First-principles data

Tl2PdClBr3 (#38) by r²SCAN+SOC -> electron effective mass m* 0.78 mₑ